Calculated properties

When NaSr2LaSe4 in P2/m (-1% biaxial strain in the (001) plane) is calculated with PBEsol, the static dielectric constant κ is 13.7. When Ir2SnPb3 in No. 224 (+4.5% [001]/[110] shear strain) is calculated with r²SCAN, the shear stress is 0.747 GPa.